DFT results

Calculations on neutral antisite indium on the antimony sublattice (site 5 of 6) in In2Al5AsSb6 [#1] (28-atom cell, chemical potentials of the pure elements) with r2SCAN (remark: doubtful: it includes the strain energy of another functional's geometry) yield an energy of formation of 2.10 eV.
With HSE06@PBE, we obtain for a neutral mercury monovacancy in montroydite (HgO) [#62] (supercell size: 32 atoms) a calculated energy gap between occupied and unoccupied states of 1.622 eV.
Calculations on the (0 0 1) surface plane of B19 WIr (14.6 Å thick film) with PBEsol yield a N(E) within ~0.2 eV of E_F of 0.798 states/eV per atom.
Calculations on the (1 1 0) surface plane of double perovskite Cs2AgInF6 [#225] (6.4 Å thick film) with LDA yield an E_vac − E_CBM of 4.24 eV.
With WC, we obtain for the (0 1 0) surface plane of HfCoNiSi2 [#12] (7.4 Å thick film) (remark: doubtful: it includes the strain energy of another functional's geometry) a γ_surf of 2.75 J m⁻².
With PBEsol, we obtain for the (0001) surface plane of Cu2HfP2 [#164] (6.1 Å thick film) a γ_surf of 0.79 J m⁻².
With AM05, we obtain for the (100) surface of RbMnTe2 [I-4m2] (6.5 Å film) (remark: doubtful: it includes the strain energy of another functional's geometry) a γ_surf of 0.40 J m⁻².
Calculations on the (1 0 0) surface plane of PdNiSi2 [#4] (13.6 Å thick film) with PBEsol yield a work function of 4.88 eV.